Computed values

| Crystal | Space group | Theory | Volume [Å3/atom] |
|---|---|---|---|
| Mn10AlSi9N20 | I-4 | r2SCAN meta-GGA | 10.6 |